Q: What does DFT-r2SCAN give for W5N6 [P63/mcm]?
A: The one-dimensional r.m.s. amplitude of vibration of tungsten atoms at 298 K is 0.039 Å and the one-dimensional r.m.s. amplitude of vibration of nitrogen atoms at 298 K is 0.054 Å.

Q: What does DFT-r2SCAN give for ordered AlSb$_{0.5}$As$_{0.5}$ [P-4m2]?
A: The electronic band gap at 300 K from the r2SCAN+rVV10 functional is 0.91 eV.

Q: What does r2SCAN+rVV10 give for CsLaS$_2$ [R-3m]?
A: The phonon cutoff frequency is 279 1/cm, the highest zone-center longitudinal optical phonon frequency is 279 1/cm, the average phonon frequency ⟨ω⟩ is 139 1/cm, the Θ$_D$ from the first moment of the phonon DOS is 268 K, the max. phononic bandgap width is 21 1/cm and the zero-point vibrational energy is 25.9 meV/atom.

Q: What does r2SCAN+rVV10 give for magnesium thioindate (MgIn$_2$S$_4$) [I-42m] (at a temperature of 300 K)?
A: The frequency at 50% cumulative lattice thermal conductivity for 100 nm grains is 54 1/cm and the frequency at 90% cumulative lattice thermal conductivity for 100 nm grains is 89 1/cm.